First-principles data

Calculations on the F–B complex (F_N–B_Ga) in GaN (gallium nitride) (charge +1, spin 1/2, about C1 symmetry, nucleus: Ga with 3 N at 1.91 to 1.92 Å and 1 F at 1.97 Å, 3.33 Å from the atom with the most spin) with r2SCAN on HSE06 geometries (remark: this charge is never the stable one; the isotropic part lacks core polarization; in a test radical the isotropic part was over 25% off the all-electron value) yield an isotropic ⁶⁹Ga hyperfine coupling a of 101 MHz and an axial ⁶⁹Ga hyperfine coupling b (A∥ = a + 2b) of 8.48 MHz.